ZrV2C3 in I4/mmm by PET-OMat-S (machine-learned potential) => c44 135.9 GPa, Poisson's ratio (Hill) 0.234, aggregate compressional wave velocity VP 8.605 km s⁻¹, transverse wave speed cT in a polycrystalline solid 5.071 km s⁻¹, θD^el 764.2 K
TiMo3 in P4/mmm by EAM (force field) => c44 106.4 GPa, Poisson's ratio (Hill) 0.295, aggregate compressional wave velocity VP 6.391 km s⁻¹, transverse wave speed cT in a polycrystalline solid 3.447 km s⁻¹, θD^el 455.1 K
AlB2-type YB2 in P6/mmm, No. 191 by PET-OMAD-S (machine-learned potential) => c44 153.9 GPa, Poisson's ratio (Hill) 0.152, aggregate compressional wave velocity VP 8.107 km s⁻¹, transverse wave speed cT in a polycrystalline solid 5.194 km s⁻¹, θD^el 745.6 K
TiMo2 in I4/mmm by PET-MAD-S 1.6 (machine-learned potential) => c44 63.31 GPa, Poisson's ratio (Hill) 0.303, aggregate compressional wave velocity VP 5.588 km s⁻¹, transverse wave speed cT in a polycrystalline solid 2.972 km s⁻¹, θD^el 392.6 K
tetragonal AlCuPt2 in I-4m2, No. 119 by SevenNet-l3i5 (machine-learned potential) => c44 15.65 GPa, Poisson's ratio (Hill) 0.425, aggregate compressional wave velocity VP 4.042 km s⁻¹, transverse wave speed cT in a polycrystalline solid 1.456 km s⁻¹, θD^el 202.3 K
breithauptite (NiSb) in P63/mmc by PET-OMAD-S (machine-learned potential) => c44 64.41 GPa, Poisson's ratio (Hill) 0.298, aggregate compressional wave velocity VP 4.558 km s⁻¹, transverse wave speed cT in a polycrystalline solid 2.445 km s⁻¹, θD^el 316.9 K
rhombohedral TiVC in R3m, No. 160 by PET-MAD-S 1.6 (machine-learned potential) => c44 16.36 GPa, Poisson's ratio (Hill) 0.362, aggregate compressional wave velocity VP 6.721 km s⁻¹, transverse wave speed cT in a polycrystalline solid 3.122 km s⁻¹, θD^el 457.4 K
trigonal MoWHfC3 in P3m1, No. 156 by PET-OMAD-S (machine-learned potential) => c44 197.6 GPa, Poisson's ratio (Hill) 0.286, aggregate compressional wave velocity VP 6.176 km s⁻¹, transverse wave speed cT in a polycrystalline solid 3.378 km s⁻¹, θD^el 506.9 K
BAl3As4 in R3m by PET-OMAD-S (machine-learned potential) => c44 35.63 GPa, Poisson's ratio (Hill) 0.276, empirically estimated Vickers hardness 6.084 GPa, aggregate compressional wave velocity VP 5.749 km s⁻¹, transverse wave speed cT in a polycrystalline solid 3.196 km s⁻¹, θD^el 386.6 K
tetragonal OsO2 in P4_2/mnm, No. 136, at a pressure of 7.5 GPa by PET-OMAD-S (machine-learned potential) => c44 86.81 GPa, Poisson's ratio (Hill) 0.393
B2 AlNi in Pm-3m, No. 221 by DFT-PBE => c44 117.9 GPa, Poisson's ratio (Hill) 0.307, aggregate compressional wave velocity VP 6.574 km s⁻¹, transverse wave speed cT in a polycrystalline solid 3.470 km s⁻¹, θD^el 502.9 K [experiment: C44 = 116.8 GPa (single crystal), Poisson's ratio = 0.313 (298 K)]
zincblende BeSe by DFT-PBEsol => c44 66.91 GPa, Poisson's ratio (Hill) 0.225, aggregate compressional wave velocity VP 5.914 km s⁻¹, transverse wave speed cT in a polycrystalline solid 3.523 km s⁻¹, θD^el 452.5 K